Computed values

Formula	Symmetry	System	Method	Remark	Result
La29As24Te4Se3	I4/mmm	-	r2SCAN+rVV10	-	magnetic moment 0.00 μB/atom
AgCuReCl6	R3	-	r2SCAN+rVV10	-	bulk modulus 36 GPa
Al1 Rb1 Te2	I4̄2d	(312) surface	r2SCAN+rVV10	-	surface energy 0.41 J/m2
Ge6 Sb1 Sc3 Te12	P1̄	-	r2SCAN	-	bulk modulus 31 GPa
Ac1 Bi1 O2 Te1	I4mm	-	r2SCAN+rVV10	with spin-orbit coupling	energy above competing phases 66 meV/atom
Sc4Co2GaGe	P4/mmm	-	r2SCAN	-	shear modulus 57 GPa; Young's modulus 143 GPa
rhombohedral neodymium aluminate	-	-	DD-r2SCANH	4f levels left out	calculated band gap 6.76 eV
Ga1 Sb1 Te2 Zr2	P4̄m2	-	r2SCAN	-	shear modulus 59 GPa; Young's modulus 146 GPa
Pd1 Ru1 Sb1 Te3	P2₁	(100) surface	r2SCAN+rVV10	-	surface energy 0.88 J/m2
Ca1 La3 Ni4	P3m1	Hᵢ center	r2SCAN	-	binding energy of one added H atom 0.91 eV; volume that one added H atom takes up -0.4 Å³; change of the cell's net moment with one H atom added -0.21 μB
Ag7 Bi8 Cs1 F32	I4/mmm	(112) surface	PBEsol	-	surface energy 0.26 J/m2
Hf4 N5 Sc1	I4/m	(001) surface	the study of adsorption in HSE06+D4 (starting from r2SCAN's structures)	-	adsorption energy of H by HSE06+D4 -0.64 eV; adsorption energy of N by HSE06+D4 0.50 eV; adsorption energy of H less that of N by HSE06+D4 -1.14 eV